compound  space group  system  theory  remark  surface energy [J/m²]
(102)-oriented defect chalcopyrite zinc indium selenide surface  -  -  r²SCAN  -  0.5
(100)-oriented ScMg$_3$Pt$_4$ surface  Pmma  -  r²SCAN  -  1.3
(110)-oriented Ag$_2$HgGeTe$_4$ surface  I-4  -  r²SCAN  -  0.3
(10-10)-oriented Zn$_3$MnS$_4$ surface  P3m1  -  r2SCAN+U  -  0.5
La4Cu3O4S4  I-42m  (114) surface  r²SCAN  -  0.7
(011)-oriented CaLaMnNbO$_6$ surface  Pc  -  r2SCAN+U  may be polar  1.2
(001)-oriented CoSb2-type rhodium diphosphide surface  -  -  r²SCAN  -  1.3
(20-21)-oriented D019 Ti$_3$Ga surface  P6$_3$/mmc  -  GGA-PBEsol  -  2.1
YNi3  R-3m  (01-12) surface  r²SCAN  -  1.8
Ti3GaC2  P63/mmc  (10-11) surface  r²SCAN  -  2.3
(112)-oriented AcHg$_6$ surface  P4/mmm  -  r²SCAN  -  0.5
(310)-oriented V$_3$Mn$_4$Al surface  Im-3m  -  r2SCAN+rVV10  -  2.5